Calculated properties

We ran PET-MAD-S 1.6 (machine-learned potential) on NbMoS4 (space group Cm) (remark: doubtful: it includes the strain energy of another functional's geometry) and found that its formation energy is -1.11 eV/atom.